DFT results

| Compound | Space group | Functional | Computed maximum gap around the Fermi energy [eV] | Computed E_LUMO − E_HOMO [eV] |
|---|---|---|---|---|
| Cs2 Se3 Zr1 | Cmcm | hybrid DFT (HSE06) | 2.225 | 2.225 |